Within r2SCAN, Mn₄CuAgGa₂ (Pm) (remark: doubtful: the run may have ended in a false, metastable or unconverged electronic or spin state) is found to have an electronic DOS in a window of about ±0.2 eV centered on the Fermi energy of 0.535 states/eV per atom.
YB₆ (yttrium hexaboride) (Pm-3m) ((110) biaxial strain, ε = -1%) was studied in r2SCAN, where its electronic DOS in a window of about ±0.2 eV centered on the Fermi energy equals 0.117 states/eV per atom, its strain energy per atom equals 2.046 meV/atom and its ⟨σ∥⟩ (tension positive) equals -3.279 GPa.